Simulation summary

Sn<sub>4</sub>AlC<sub>2</sub>Se (P-6m2, hexagonal) was studied in GGA-PBEsol, where its formation energy from the elements equals 0.60 eV per atom. Within GGA-PBEsol, BaMg4GeSi2 (P4/mmm) is found to have a c<sub>33</sub> of 103.5 GPa, a c<sub>44</sub> of 47.46 GPa, a Poisson's ratio (Voigt–Reuss–Hill average) of 0.183, a longitudinal sound velocity v<sub>l</sub> (polycrystalline) of 5.769 km s⁻¹, a transverse elastic wave velocity in the polycrystal of 3.594 km s⁻¹ and a Debye temperature derived from elastic moduli of 417.5 K. Within optB88-vdW, Hf3Ru4Zn (R-3m) is found to have a density of states within about 0.2 eV of the Fermi energy of 0.472 states/eV per atom. Within r²SCAN, CsMg<sub>4</sub>N<sub>2</sub>As (P4/mmm, tetragonal) is found to have a formation energy from the elements of -0.57 eV per atom. BeZn<sub>2</sub>Se<sub>2</sub>Te (P3m1, trigonal) was studied in r²SCAN, where its orientationally averaged effective hole mass (harmonic average) equals 0.335 m_0. ordered Ni<sub>3</sub>In<sub>0.5</sub>Al<sub>0.25</sub>Ga<sub>0.25</sub> (I4/mmm, tetragonal) (-0.8% biaxial strain parallel to (001)) was studied in PBEsol+DMFT, where its maximum long-time d-shell magnetic moment in the paramagnetic phase equals 0.189 Bohr magnetons, its maximum instantaneous local moment of a d shell equals 1.013 Bohr magnetons and its mass enhancement factor equals 1.755. Zr<sub>6</sub>SnPb (Pm-3, cubic) was studied in MACE-MPA-0 (machine-learned potential), where its bulk elastic modulus equals 89 GPa. In3BP4 (R-3m) (at 6 GPa) was studied in GGA-PBEsol (remark: doubtful: the k-mesh, or the interpolation on it, may be too coarse), where its density of states within about 0.2 eV of the Fermi energy equals 0.376 states/eV per atom.